First-principles data

crystal	symmetry	system	theory	remark	result
ReRb2CsO4	I-4	-	OFR2	-	harmonic mean of the directional hole effective masses 3.527 m0
monoclinic NO2	-	under an applied pressure of 4 GPa	PET-MAD-S 1.6+D3(BJ) (machine-learned potential)	-	lowest optical phonon frequency at Γ (imaginary shown as negative) 77.88 cm⁻¹
Zn2STe	P3m1	under biaxial strain of -1.2% in the (11-20) plane	DFT-r2SCAN	without LO-TO splitting	maximum zone-center phonon frequency (no LO-TO splitting) 335 cm⁻¹
PtLaI	P-3m1	under biaxial strain of +0.75% in the (0001) plane	MACE-MPA-0+D3(BJ) (machine-learned potential)	without LO-TO splitting	maximum zone-center phonon frequency (no LO-TO splitting) 159 cm⁻¹